ordered WS1.2Se0.8 (Cm), -0.8% biaxial strain parallel to (001)
functional: LDA
directionally averaged hole effective mass (harmonic mean): 0.749 m0

zinc-blende AlAs (F-43m), +4.5% shear deformation between [001] and [110]
functional: LDA
directionally averaged hole effective mass (harmonic mean): 0.238 m0
E_strain: 7.585 meV/atom
shear stress component: 2.410 GPa

YLuO3 (R-3c)
functional: r2SCAN
directionally averaged hole effective mass (harmonic mean): 0.929 m0

ordered InTe0.5S0.5 (P2_1/m)
functional: PBEsol
directionally averaged hole effective mass (harmonic mean): 0.275 m0
ΔE vs. Fmmm order: -13.02 meV/atom

Cs2CdPbCl6 (Fm-3m)
functional: PBEsol
directionally averaged hole effective mass (harmonic mean): 0.566 m0
shear modulus (VRH average): 11.45 GPa
Young's modulus (Voigt–Reuss–Hill average): 30.49 GPa
C11: 58.67 GPa
C12: 15.84 GPa

ordered AlP0.75As0.25 (R3m), +4.5% shear deformation between [1-100] and [0001]
functional: BLYP
directionally averaged hole effective mass (harmonic mean): 0.338 m0
E_strain: 6.119 meV/atom
shear stress component: 1.946 GPa

ordered NaTa0.5Nb0.5O3 (R3)
functional: PBE
remark: doubtful
directionally averaged hole effective mass (harmonic mean): 2.507 m0

Ge9Si5 (R3m)
functional: PBEsol
directionally averaged hole effective mass (harmonic mean): 0.114 m0